Computed values

We ran PBEsol ΔSCF on r2SCAN+rVV10 geometries on a Ti atom (in I2Ti; bonded to 2 I, and to 2 O of the surface) of the adsorbed product of the step O-H* + O-TiI3* → (O)2TiI2* + HI (earlier: TiI4 binds at O-H and loses I as HI) on OH-terminated anatase TiO2(001) (4.7 terminal OH nm⁻²) (θ = 0.78 nm⁻²) (remark: not checked against measurements; the real surface's full reconstruction is left out; the product may have lower forms; less sure for a transition metal in a compound) and found that its core-level Ti 2p3/2 binding-energy shift (relative to Ti bonded to 4 I in gaseous titanium tetraiodide) is -0.65 eV.
When a surface Ti atom (bonded to H and 8 Si, and to C of the adsorbate; level with the adsorbate-free surface's top heavy atom; one of 2 alike) beside intact adsorbed Ti(OiPr)4 on pristine C54 TiSi2(001) (θ = 0.64 nm⁻²) is calculated with r2SCAN ΔSCF on r2SCAN+rVV10 geometries (remark: its lab check passed, but had no case like this; the thin slab distorts; the surface is metastable, as it has a lower form), the Ti 2p3/2 relative binding energy (substrate line set to zero) is 0.44 eV, the ΔBE_initial(Ti 2p3/2) vs. substrate peak is 0.82 eV and the relaxation contribution to the Ti 2p3/2 chemical shift with respect to the substrate peak is -0.38 eV.
When a surface Ti atom (bonded to 5 N, and to S of the adsorbate; 0.1 Å below the adsorbate-free surface's top heavy atom) beside intact adsorbed SO2 on clean TiN(100) surface (θ = 0.86 nm⁻²) is calculated with r2SCAN ΔSCF on r2SCAN+rVV10 geometries (remark: its lab check passed, but had no case like this), the Ti 2p3/2 relative binding energy (substrate line set to zero) is 0.06 eV, the ΔBE_initial(Ti 2p3/2) vs. substrate peak is 0.05 eV and the relaxation contribution to the Ti 2p3/2 chemical shift with respect to the substrate peak is 0.01 eV.